DFT results

compound  symmetry  method  result
Hf3RhGe3  C2/m  DFT (r2SCAN)  number of 4p electrons per germanium atom in filled states 2.9; normalized first moment of the occupied Ge 4p projected density of states about EF -3.96 eV
trigonal CeAcUS₆  P-31c, #163  r2SCAN+rVV10  number of 5d electrons per cerium atom in filled states 2.1; number of 4f electrons per cerium atom in filled states 1.0; Ce 4f-band center vs. VBM (occupied states) -1.24 eV; number of 6d electrons per actinium atom in filled states 1.6; number of 5f electrons per actinium atom in filled states 0.5; Ac 5f-band center vs. VBM (occupied states) -2.77 eV
rhombohedral MnTi₃Te₆  R-3, #148  DFT (r2SCAN)  number of 5p electrons per tellurium atom in filled states 4.5; normalized first moment of the occupied Te 5p projected density of states about EF -3.12 eV
triclinic C₁₆H₁₃N₃S  P-1, #2  r2SCAN+rVV10  number of 3p electrons per sulfur atom in filled states 3.9; S 3p-band center vs. VBM (occupied states) -2.53 eV
monoclinic Ag₂GeF₇  C2/c, #15  DFT (r2SCAN)  number of 2p electrons per fluorine atom in filled states 5.6; F 2p-band center vs. VBM (occupied states) -3.66 eV
hexagonal Sc₃Ni₂Ga₃  P-62m, #189  DFT (r2SCAN)  number of 4p electrons per gallium atom in filled states 2.4; normalized first moment of the occupied Ga 4p projected density of states about EF -2.68 eV
orthorhombic Ba₂Pd₂Ga  Immm, #71  DFT (r2SCAN)  number of 5p electrons per barium atom in filled states 6.0; normalized first moment of the occupied Ba 5p projected density of states about EF -13.95 eV; number of 4d electrons per palladium atom in filled states 9.5; normalized first moment of the occupied Pd 4d projected density of states about EF -2.85 eV; number of 4s electrons per gallium atom in filled states 1.5; normalized first moment of the occupied Ga 4s projected density of states about EF -6.01 eV
orthorhombic La₇SbS₅  Cmcm, #63  r2SCAN+rVV10  number of 5p electrons per antimony atom in filled states 3.6; normalized first moment of the occupied Sb 5p projected density of states about EF -2.58 eV; number of 3p electrons per sulfur atom in filled states 4.5; normalized first moment of the occupied S 3p projected density of states about EF -4.58 eV
Ca2Pd4As3P  P-4m2  DFT (r2SCAN)  number of 4d electrons per palladium atom in filled states 9.3; normalized first moment of the occupied Pd 4d projected density of states about EF -3.59 eV; number of 4s electrons per arsenic atom in filled states 1.7; normalized first moment of the occupied As 4s projected density of states about EF -11.45 eV; number of 4p electrons per arsenic atom in filled states 3.8; normalized first moment of the occupied As 4p projected density of states about EF -3.73 eV
BaRh6As4  P-6m2  DFT (r2SCAN)  number of 5p electrons per barium atom in filled states 5.9; normalized first moment of the occupied Ba 5p projected density of states about EF -13.02 eV; number of 4d electrons per rhodium atom in filled states 8.3; normalized first moment of the occupied Rh 4d projected density of states about EF -2.83 eV; number of 4s electrons per arsenic atom in filled states 1.6; normalized first moment of the occupied As 4s projected density of states about EF -12.26 eV
V6Ge2P  P-62m  DFT (r2SCAN)  number of 3p electrons per phosphorus atom in filled states 3.7; normalized first moment of the occupied P 3p projected density of states about EF -5.12 eV
monoclinic BaBr₂·2H₂O  C2/c, #15  DFT (r2SCAN)  number of 5p electrons per barium atom in filled states 6.0; Ba 5p-band center vs. VBM (occupied states) -10.94 eV; number of 2p electrons per oxygen atom in filled states 5.1; O 2p-band center vs. VBM (occupied states) -4.50 eV; number of 1s electrons per hydrogen atom in filled states 0.4; H 1s-band center vs. VBM (occupied states) -7.12 eV
tetragonal NiZn₈  I4/mmm, #139  DFT (r2SCAN)  number of 3d electrons per nickel atom in filled states 9.1; normalized first moment of the occupied Ni 3d projected density of states about EF -1.97 eV; number of 3d electrons per zinc atom in filled states 10; normalized first moment of the occupied Zn 3d projected density of states about EF -8.11 eV
monoclinic Sc₂Pt₂In₃Ge  Cm, #8  DFT (r2SCAN)  number of 5p electrons per indium atom in filled states 2.3; normalized first moment of the occupied In 5p projected density of states about EF -3.55 eV; number of 4s electrons per germanium atom in filled states 1.4; normalized first moment of the occupied Ge 4s projected density of states about EF -9.47 eV; number of 4p electrons per germanium atom in filled states 3.0; normalized first moment of the occupied Ge 4p projected density of states about EF -4.07 eV
rhombohedral Ta₄Nb₃  R-3m, #166  DFT (r2SCAN)  number of 5d electrons per tantalum atom in filled states 4.0; normalized first moment of the occupied Ta 5d projected density of states about EF -1.67 eV; number of 4d electrons per niobium atom in filled states 4.3; normalized first moment of the occupied Nb 4d projected density of states about EF -1.68 eV
trigonal K₃AgPu₂O₉  P-3m1, #164  r2SCAN+U  number of 5f electrons per plutonium atom in filled states 4.7; Pu 5f-band center vs. VBM (occupied states) -2.56 eV; number of 2p electrons per oxygen atom in filled states 4.6; O 2p-band center vs. VBM (occupied states) -2.76 eV